Computed values

formula & case & method & remark & X-ray absorption onset E$_{onset}$ at the O K edge (0.25 Mb criterion) [eV] & O K-edge absorption centroid position in the 528–548 eV window [eV] & energy of the 1st of 2 peaks in the oxygen K-edge X-ray absorption spectrum [eV] & O K-edge absorption peak energy (2nd of 2 peaks) [eV] \\
\hline
a-InGaZnO$_{4}$ at a low density of 5.24 g/cm³ & O atom (neighbours Ga at 1.87 Å (which has 4 O), In at 2.06 Å (4 O), Zn at 2.14 Å (4 O); 2.46 Å from the defect) at an O vacancy (charge +2; the missing O was bonded to 2 Ga and 1 Zn; nearest metals Zn at 1.7 Å, Ga at 2.6 Å, Ga at 2.8 Å, Ga at 3.6 Å and Ga at 3.7 Å), smeared by 1 eV, energy axis anchored to the peak position measured for ZnO & r2SCAN with half a core hole & such values missed their lab check; a learned potential made the glass; includes a lasting rearrangement of the glass & 530.76 & 538.27 & 534.9 & 542.9 \\